Computed values

r2SCAN run on Sr4PSbICl (P2/m, No. 10) finished: bulk modulus B_0 = 27 GPa
PBEsol run on MgSc4Al5 (P4/mmm, No. 123) finished: bulk modulus B_0 = 74 GPa
MACE-MPA-0 (machine-learned potential) run on MgHg2STeSe (Cm, No. 8) finished: bulk modulus B_0 = 34 GPa
r2SCAN run on IrRu3O8 (Immm, No. 71) finished: bulk modulus B_0 = 290 GPa
PBEsol run on Zr2Ti3Ni2 (C2/m, No. 12) finished: bulk modulus B_0 = 133 GPa
MACE-MPA-0 (machine-learned potential) run on VZrCN (R-3m, No. 166) finished: bulk modulus B_0 = 249 GPa
PET-OMat-S (machine-learned potential) run on Sr2Pb4Te3Se3 (C2/m) finished: bulk modulus B_0 = 39 GPa
PET-MAD-S 1.6 (machine-learned potential) run on FrCuF3 (I4/mcm, No. 140) finished: bulk modulus B_0 = 42 GPa